ReTe2 [Pa-3] by MACE-MPA-0 (machine-learned potential) (remark: doubtful: it includes the strain energy of another functional's geometry) -> energy relative to the trigonal prismatic (2H) structure -17.09 meV/atom
rhombohedral tungsten disulfide by rev-vdW-DF2 -> energy relative to the trigonal prismatic (2H) structure 0.060 meV/atom